{"compound": "Li and V co-doped wurtzite AlN (8.33% and 8.33% of cation sites, respectively)", "system": "cell and ions relaxed to zero stress, single Al₄₀Li₄V₄N₄₈ SQS cell", "method": "HSE06", "remark": "only r2SCAN+rVV10 found the lowest electronic state", "static permittivity perpendicular to c (at fixed strain)": 9.92, "static permittivity along c (at fixed strain)": 22.52}
{"compound": "TiN", "space_group": "Fm-3m", "system": "dissolved Li, rich limits set by the pure elements or spontaneous vacancies, ignoring other compounds", "method": "r2SCAN", "remark": "not checked against measurements", "equilibrium activation energy of diffusion as an interstitial, from its most stable site (Ti-rich) [eV]": 5.44, "equilibrium activation energy of diffusion as an interstitial, from its most stable site (N-rich) [eV]": 7.65}
{"compound": "8-formula-unit perovskite SrHfO₃ cell containing 1 N and 1 F in place of O atoms", "system": "most favorable arrangement found, cell and ions relaxed, space group P1, referred to pseudo-cubic axes a ≤ b ≤ c", "method": "PBEsol", "remark": "the same calculation in PBEsol on the r2SCAN+rVV10 structure missed its lab check", "optical permittivity along a": 4.42, "optical permittivity along b": 4.45, "optical permittivity along c": 4.49}
{"compound": "single gas-phase pair of neutral P and Cl atoms", "system": "lowest-lying state found, taken as positive with the positive pole at Cl", "method": "scalar-relativistic r²SCAN", "dipole moment (1 Å apart) [D]": 2.41, "dipole moment (1.1 Å apart) [D]": 2.39, "dipole moment (1.2 Å apart) [D]": 2.34, "dipole moment (1.3 Å apart) [D]": 2.23, "dipole moment (1.4 Å apart) [D]": 2.05, "dipole moment (1.5 Å apart) [D]": 1.79}
{"compound": "wurtzite Al0.75Sc0.25N with Gd on 2.08% of the cation sites", "system": "stress-free, one quasi-random Al35Sc12GdN48 cell, uniform polarization reversal through the layered hexagonal structure", "method": "HSE06 on r²SCAN+rVV10 geometries", "remark": "not checked against measurements", "switching barrier [meV per formula unit]": 125.8}
{"compound": "m-ZrO₂(1̄11) hydroxylated with 4.5 bridging OH nm⁻²", "system": "reaction C6H11O* + H2 → C6H12O + H* at a full inhibitor layer of 3-hexyne (bound by hexyne + H* → C6H11*; 3.0 per nm²), cell footprint 1.33 nm²", "method": "r²SCAN+rVV10", "remark": "this method missed its lab check on layers' densities and losses; a higher saddle may lie on the way", "activation barrier (from the adsorbed state) [eV]": 1.33, "transition-state energy (relative to the separated reactants) [eV]": 1.25}
{"compound": "amorphous In-Ga-Zn oxide (In:Ga:Zn = 1:1:2)", "system": "Ga atom (bonded to 4 O at 1.85 to 1.87 Å), defect-free, quenched sample 3", "method": "r²SCAN with semicore states", "remark": "such values missed their lab check; a learned potential made the glass", "quadrupole coupling C_Q of ⁷¹Ga [MHz]": -7.9}
{"compound": "F_O defect in a-In-Zn-O (In/Zn = 1/3)", "system": "former O site (originally 3 × Zn at 1.96/1.96/1.99 Å, 1 × In at 2.18 Å), EF at CB edge, vs. 1/2 F₂ and 1/2 O₂", "method": "r2SCAN", "remark": "a learned potential made the glass; not checked against measurements; one site in one model; may include the glass's own relaxation", "formation energy (charge +1) [eV]": -1.46}
{"compound": "gas-phase DEA pathway from V(OH)₂ to the fragment anion OH⁻ and its neutral counterpart V(OH)", "method": "B2GP-PLYP-D3(BJ)//ωB97X-D3(BJ)", "remark": "not checked against measurements", "thermochemical threshold energy at 0 K [eV]": 3.53}
{"compound": "wurtzite GaN", "system": "V_N–V_Ga, energetically preferred configuration in each charge state", "method": "DD-r²SCAN", "remark": "its two charges lie on unlike sites or axes; not checked against measurements", "transition level above valence band (-1/-2) [eV]": 2.12, "pressure coefficient of the transition level's height above the valence band (-1/-2) [meV/GPa]": -1, "pressure coefficient of the transition level's depth below the conduction band (-1/-2) [meV/GPa]": 39}
{"compound": "RhAl", "space_group": "#221", "system": "interstitial N diffusion", "method": "r²SCAN + harmonic transition-state theory", "remark": "not checked against measurements; most of the impurity would be trapped at vacancies, so a measured diffusivity would be lower", "log10 of the diffusivity in m²/s (100 °C)": -9.1, "log10 of the diffusivity in m²/s (400 °C)": -8.1, "log10 of the diffusivity in m²/s (800 °C)": -7.7, "activation energy of diffusion (Arrhenius slope at 400 °C) [eV]": 0.16, "log10 of the diffusion prefactor D0 in m²/s (400 °C)": -7.0}
{"compound": "gaseous TaMeCl3⁺", "system": "singlet, cation of: trichloro(methyl)tantalum", "method": "ωB97X-D3(BJ)", "Ta-C distance [Å]": 2.068, "Ta-Cl distance (center to ligand) [Å]": 2.208, "smallest C-Ta-Cl angle [degrees]": 105, "largest C-Ta-Cl angle [degrees]": 106, "Cl-Ta-Cl angle [degrees]": 113}
{"compound": "tetragonal P42/nmc phase of HfO₂ with La (6.25% of cation sites) and Sc (6.25% of cation sites), charge-balanced by vacancies on 3.12% of the O sublattice", "system": "cell and ions relaxed to zero stress, single Hf₂₈La₂Sc₂O₆₂ SQS cell", "method": "r2SCAN", "remark": "not checked against measurements; the tetragonal cell is distorted, and is tetragonal only on average", "mean optical permittivity": 4.69}
{"compound": "alpha-Al2O3", "space_group": "R-3c", "system": "N migration by the vacancy mechanism, path: the lowest for long-range travel, on O's site, paired with a vacancy of O, charge +1", "method": "PBEsol", "remark": "not checked against measurements", "migration barrier [eV]": 2.56}
{"compound": "Mg2Cu", "space_group": "Fddd", "system": "(100) top surface, current along [010], single crystal with fully diffuse surfaces, with a the shortest axis and c the longest", "method": "r²SCAN + a Boltzmann size-effect model", "remark": "not checked against measurements; its bulk resistivity comes from a calculation that missed its lab check", "thin-film resistivity at 295 K (5 nm thick) [μΩ cm]": 21.8, "thin-film resistivity at 295 K (10 nm thick) [μΩ cm]": 14.6, "thin-film resistivity at 295 K (20 nm thick) [μΩ cm]": 10.6}
{"compound": "Sb_Si at the CoSi₂(111)/Ru(0001) coincidence interface (Si-terminated CoSi₂)", "system": "one solute per 0.86 nm² of interface, lattice-matched at 7:13 surface cells with a 5.2° twist, mismatch strain of 2% and 2% taken up by Ru", "method": "r2SCAN", "remark": "this method missed its lab check; an idealized interface, with no sites tried inside the Ru; the conductor would break within itself first", "Rice-Wang change in the work of separation per solute atom (negative if embrittling) (solute on the CoSi2 fracture surface) [eV]": -2.07, "change in the work of separation per area (solute on the CoSi2 fracture surface) [J/m²]": -0.39}